First-principles data

- CHCHC(ads) on nitrogen-terminated ε-TaN(10-11): rev-vdW-DF2 nearest surface N distance from adsorbate C 1.45 angstrom, nearest surface Ta distance from adsorbate C 2.07 angstrom, longest carbon-carbon bond length in the adsorbate 1.49 angstrom, adsorbate C–H bond length 1.10 angstrom
- CH3CH2CH2C adsorbate on the N/Ti-terminated TiN(100) facet: rev-vdW-DF2 nearest surface N distance from adsorbate C 1.41 angstrom, nearest surface Ti distance from adsorbate C 2.16 angstrom, longest carbon-carbon bond length in the adsorbate 1.54 angstrom
- CH3C adsorbed on Hf/N-terminated HfN(100): rev-vdW-DF2 (remark: the program warned about an electronic state) nearest surface N distance from adsorbate C 1.50 angstrom, nearest surface Hf distance from adsorbate C 2.27 angstrom, d_C–C of the adsorbed species 1.52 angstrom, d_max(C-H) within the adsorbate 1.12 angstrom